GeSi8C3 [Cm, No. 8] was studied in PET-MAD-S 1.6 (machine-learned potential), where its formation energy equals 0.39 eV per atom.